First-principles data

Within transition-state theory on optB88-vdW//r2SCAN+rVV10, trimethylgallium adsorbed on a full inhibitor layer of butanethiol (bound by BuSH + OH* → C4H9S* + H2O; 3.3 per nm²), less one molecule per cell, on OH-terminated amorphous HfO2 (6.7 OH nm⁻²) (supercell area of 1.19 nm²) (remark: not checked against measurements; one patch of a glass that a learned potential made; with estimated vibrations) is found to have a Arrhenius activation energy of molecular desorption (250 °C) of 1.00 eV, a log10 of the rate constant of molecular desorption in s⁻¹ (150 °C) of 7.3, a log10 of the rate constant of molecular desorption in s⁻¹ (250 °C) of 9.5 and a log10 of the rate constant of molecular desorption in s⁻¹ (350 °C) of 11.1.